Calculated properties

With DFT (r2SCAN), we obtain for an In atom (bonded to 4 O; to 5 O without the defect; 2.74 Å from the defect) at an O vacancy (charge 0; the missing O was bonded to 2 In, 1 Ga and 1 Zn; nearest metals In at 1.8 Å, Zn at 1.9 Å, Ga at 2.2 Å, In at 2.7 Å and Zn at 3.2 Å) in glassy InGaZnO₄ (remark: such values missed their lab check, which had only other elements; a learned potential made the glass; the sign means little, as η is near 1) a C_Q(¹¹⁵In) of 259 MHz and an asymmetry η_Q of the quadrupole coupling tensor of 0.90.

With LAK on r2SCAN geometries, we obtain for an In atom (bonded to 4 O; 3.97 Å from the defect) at interstitial H (charge -1; as H on metal; nearest metals Zn at 1.8 Å, In at 1.8 Å, Ga at 2.3 Å, Zn at 2.6 Å and In at 3.5 Å) in amorphous oxide with a metal composition of In:Ga:Zn = 3:1:2 (remark: such values missed their lab check, which had only other elements; a learned potential made the glass; usually not the lowest form at this charge) a C_Q(¹¹⁵In) of -353 MHz.

With DFT (r2SCAN), we obtain for an In atom (bonded to 5 O; 3.22 Å from the defect) at an O vacancy (charge 0; the missing O was bonded to 2 In and 1 Ga; nearest metals Ga at 1.8 Å, In at 2.1 Å, In at 2.6 Å, In at 3.1 Å and In at 3.2 Å) in amorphous oxide with a metal composition of In:Ga:Zn = 10:1:1 (remark: such values missed their lab check, which had only other elements; a learned potential made the glass; it may ionize in a larger cell) a C_Q(¹¹⁵In) of -299 MHz and an asymmetry η_Q of the quadrupole coupling tensor of 0.82.

Calculations on an In atom (bonded to 5 O; 3.75 Å from the defect) at interstitial H (charge -1; as H on metal; nearest metals Ga at 1.7 Å, Ga at 1.7 Å, Ga at 2.8 Å, Ga at 3.1 Å and Zn at 3.3 Å) in amorphous oxide with a metal composition of In:Ga:Zn = 2:1:1 with LAK on r2SCAN geometries (remark: such values missed their lab check, which had only other elements; a learned potential made the glass; usually not the lowest form at this charge; the sign means little, as η is near 1) yield a C_Q(¹¹⁵In) of -157 MHz.